{"compound": "reaction TiCl4* + SiCl3* → TiCl3* + SiCl4* on the Si-terminated C54-TiSi2(111) surface", "method": "rev-vdW-DF2", "remark": "further bonds break past the saddle", "Ti–Cl distance in the transition state, breaking bond [Å]": 3.50, "Cl-Si bond length in the transition state (forming bond) [Å]": 2.35, "magnitude of the imaginary frequency at the transition state in the rigid-slab approximation [cm-1]": 75, "total net Bader charge of the adsorbed species in the TS geometry [e]": -0.84, "ΔZPE‡ (forward) [eV]": -0.01}